{"formula": "ZnSnCTe", "sg": "R3m", "case": "(11-20) face, 3.8 Å film", "xc": "WC", "electron affinity [eV]": 3.82}
{"formula": "ordered W₀.₅Mo₀.₅STe", "sg": "Cm", "xc": "PET-OMat-S+D3(BJ) (machine-learned potential)", "remark": "without LO-TO splitting", "top optical phonon [cm-1]": 397}